Simulation summary

Task: estimate the OFR2 result for Au$_3$PO$_4$ in #121.
Answer: density of states within about 0.2 eV of the Fermi level 0.305 states/eV per atom

Task: estimate the GGA-PBEsol result for V$_3$HfCN$_3$ in #123 (constrained to the Ti$_3$HfCN$_3$ lattice).
Answer: magnetic moment 0.02 μB/atom

Task: estimate the r²SCAN result for In$_6$GaP$_7$ in #146.
Answer: volume 24.9 Å³/atom

Task: estimate the rev-vdW-DF2 result for SbOBr in #129 (biaxially strained by +4.5% in the (001) plane).
Answer: calculated band gap 1.16 eV

Q: What does OFR2 give for MgPd$_5$Al$_4$ in #123 (biaxially strained by -2% in the (100) plane) (remark: doubtful)?
A: The energy relative to the unstrained cell is 5.052 meV/atom.

Q: What does MACE-MPA-0+D3(BJ) (machine-learned potential) give for KH2OCl in Pmma?
A: The volume is 18.3 Å³/atom.

Q: What does SevenNet-l3i5 (machine-learned potential) give for Zr4Cr2IrRh in P4/mmm?
A: The formation energy is -0.38 eV/atom.

Task: estimate the r²SCAN result for Mg$_3$LuTi$_2$N$_3$O$_3$ in #12.
Answer: bulk modulus 198 GPa

Q: What does MS-PBEl give for FeNiSb in P-62m (remark: not the ground state)?
A: The calculated band gap is 0.00 eV.

Task: estimate the PBEsol+SOC result for CeAs$_5$ in #11 (under 3 GPa pressure).
Answer: calculated band gap 0.00 eV

Q: What does PBE+U give for Li$_4$BiMn$_3$O$_8$ in #166?
A: The volume is 10.7 Å³/atom.

Task: estimate the r2SCAN+SOC result for CaSr$_3$Pd in #107 (constrained to the BaSr$_3$Pd lattice).
Answer: density of states within about 0.2 eV of the Fermi level 0.736 states/eV per atom